DFT results

| Compound | Symmetry | Functional | Result |
|---|---|---|---|
| NiTiO3 | P1 | r2SCAN+U | hole effective mass at 6° from [110] 2.6 m_e; mh* along [11̄0] 13 m_e |
| Cd₅(BO₃)₃F | Cm, No. 8 | DFT-r2SCAN | hole effective mass at 12° from the a* axis 4.8 m_e; hole band mass in a direction inclined at 12° to [001] 14 m_e; hole effective mass along the b axis 25 m_e |
| Nb₄Rh₅As₅ | I4̄, No. 82 | DFT-r2SCAN | hole effective mass mh* in the (001) plane 3.6 m_e; m*h,∥c 1.0 m_e |
| H2S·2HF | P1 | r2SCAN+rVV10 | hole effective mass at 12° from [101̄] 1.1 m_e; hole effective mass at 17° from [11̄1] 5.7 m_e; hole effective mass at 15° from [011] 8.0 m_e |
| CuP₄S₃Br | P1̄, No. 2 | r2SCAN+rVV10 | hole effective mass at 4° from [110] 1.2 m_e; hole mass 19° off the a-axis 1.7 m_e |
| K₆Mg₂O₅ | C2/m, No. 12 | DFT-r2SCAN | hole effective mass at 11° from [101] 9.0 m_e; hole effective mass at 11° from [101̄] 17 m_e |
| NiGeSe₃ | C2/m, No. 12 | r2SCAN+rVV10 | effective hole mass along a direction tilted 18° from the normal to the a–b plane 1.1 m_e; hole mass 18° off the a-axis 1.5 m_e; hole effective mass along the b axis 2.3 m_e |
| Li₂ThSnS₄ | P2/m, No. 10 | DFT-r2SCAN | effective hole mass along a direction tilted 10° from the normal to the a–b plane 0.38 m_e; hole effective mass along the b axis 0.97 m_e; hole mass 10° off the a-axis 2.2 m_e |
| C₁₅H₈F₅NO₃ | P2₁, No. 4 | r2SCAN+rVV10 | hole mass 2° off the a-axis 5.0 m_e; effective hole mass along a direction tilted 2° from the normal to the a–b plane 45 m_e |
| C₁₄H₃₀N₈O₄Pt | P1̄, No. 2 | r2SCAN+rVV10 | hole effective mass at 10° from [011] 6.8 m_e |
| KSrBe2(BO3)2F | P63/m | DFT-r2SCAN | hole effective mass mh* in the (001) plane 2.2 m_e |
| LaH₂At | Pmmn, No. 59 | DFT-r2SCAN | a-axis hole effective mass 0.33 m_e; hole effective mass along the b axis 1.1 m_e; m*h,∥c 2.3 m_e |
| Na₂AgAsS₄ | I4̄, No. 82 | r2SCAN+rVV10 | hole effective mass mh* in the (001) plane 0.97 m_e; m*h,∥c 2.9 m_e |
| Zn5TeSe4 | R3m | DFT-r2SCAN | hole effective mass mh* in the (001) plane 0.44 m_e |
| Sc₃CrS₆ | R3̄, No. 148 | DFT-r2SCAN | hole effective mass mh* in the (001) plane 1.1 m_e; m*h,∥c 0.55 m_e |
| ZnCoGeO₄ | P4₁22, No. 91 | r2SCAN+U | hole effective mass mh* in the (001) plane 26 m_e; m*h,∥c 37 m_e |
| BiGa2BO6 | C2/c | DFT-r2SCAN | effective hole mass along a direction tilted 13° from the normal to the a–b plane 1.9 m_e; hole effective mass along the b axis 2.3 m_e; hole mass 13° off the a-axis 10 m_e |
| BeGa₂S₄ | I4̄, No. 82 | DFT-r2SCAN | hole effective mass mh* in the (001) plane 0.77 m_e; m*h,∥c 1.1 m_e |
| LiLuCl₄ | P2/c, No. 13 | r2SCAN+rVV10 | hole mass 12° off the a-axis 1.5 m_e; effective hole mass along a direction tilted 12° from the normal to the a–b plane 6.5 m_e; hole effective mass along the b axis 24 m_e |
| C₁₆H₂₈CuN₂O₁₀S₄ | P1̄, No. 2 | r2SCAN+rVV10 | hole effective mass at 3° from the b axis 9.4 m_e |
| V₄O₅F₇ | P1, No. 1 | r2SCAN+U | mh* along [110] 7.9 m_e |
| CuC₃N₂H₄Cl₃ | P1̄, No. 2 | r2SCAN+rVV10 | hole mass 14° off the a-axis 5.9 m_e; effective hole mass along a direction tilted 16° from the normal to the a–b plane 11 m_e; hole effective mass at 16° from [110] 23 m_e |
| PbEuF₇ | P2₁, No. 4 | DFT-r2SCAN | hole effective mass along the b axis 28 m_e |
| KVSe₂ | R3̄m, No. 166 | DFT-r2SCAN | hole effective mass mh* in the (001) plane 1.8 m_e; m*h,∥c 4.6 m_e |
| RbK₂CrO₄ | Fmm2, No. 42 | r2SCAN+U | a-axis hole effective mass 8.1 m_e; m*h,∥c 18 m_e; hole effective mass along the b axis 44 m_e |
| Na₂Y₂SnS₆ | C2/m, No. 12 | DFT-r2SCAN | hole effective mass along the b axis 0.86 m_e; hole effective mass at 7° from the a* axis 2.0 m_e; hole band mass in a direction inclined at 7° to [001] 2.7 m_e |
| LiYMo₃O₈ | P3m1, No. 156 | r2SCAN+U | hole effective mass mh* in the (001) plane 4.4 m_e; m*h,∥c 17 m_e |
| Co₂MnV₃(PO₄)₆ | P1, No. 1 | r2SCAN+U | hole effective mass at 15° from [11̄1̄] 7.4 m_e; hole effective mass at 16° from [111] 29 m_e |
| ordered ZnSe₀.₈S₀.₂ | P3m1, No. 156 | DFT-r2SCAN | hole effective mass mh* in the (001) plane 0.75 m_e |
| RbPbScF₆ | Imma, No. 74 | DFT-r2SCAN | hole effective mass along the b axis 1.0 m_e; m*h,∥c 7.4 m_e; a-axis hole effective mass 14 m_e |
| Li2Hf(OH)6 | R-3 | r2SCAN+rVV10 | hole effective mass mh* in the (001) plane 3.3 m_e; m*h,∥c 3.9 m_e |
| Ba3NiGe2O8 | P-3m1 | r2SCAN+U | hole effective mass mh* in the (001) plane 4.7 m_e; m*h,∥c 6.7 m_e |